Simulation summary

Calculations on the reaction O-[C3H9Si]* + Ru(acac)2(CO)2 → O-Ru(acac)(CO)2* + [C3H9Si]acac (Ru(acac)2(CO)2 = bis(acetylacetonato)dicarbonylruthenium) at a full inhibitor layer of (dimethylamino)trimethylsilane (bound by SiMe3(NMe2) + H* → SiC3H9* + C2H7N; 2.8 per nm²) on a-SiO2 (4.1 OH/nm²) (1.45 nm² cell, gas at 10 Pa) with transition-state theory on optB88-vdW//r2SCAN+rVV10 (remark: not checked against measurements; from a constrained structure, not a true saddle; one patch of a glass that a learned potential made; the slab has a lower form; with estimated vibrations) yield a log10 k_fwd (k_fwd in s⁻¹, adsorbed reactant) at 250 °C of -27.0.

With transition-state theory on HSE06-D3(BJ)//r2SCAN+rVV10, we obtain for the reaction [C6H5S]* + HfCp(NMe2)3 → NMe2* + [C6H5S]Hf(C5H5)(NMe2)2 (HfCp(NMe2)3 = (cyclopentadienyl)tris(dimethylamido)hafnium) at a full inhibitor layer of benzenethiol (bound by PhSH + NH2* → C6H5S* + NH3; 3.4 per nm²), less one molecule per cell, on a-Si3N4 surface bearing 4.3 NH2 groups and 4.3 NH groups per nm² (1.16 nm² cell, gas at 10 Pa) (remark: not checked against measurements; from a constrained structure, not a true saddle; its edge-sharing tetrahedra may be unusually reactive; one patch of a glass that a learned potential made; the slab has a lower form; with estimated vibrations) a log10 k_fwd (k_fwd in s⁻¹, adsorbed reactant) at 250 °C of -29.7.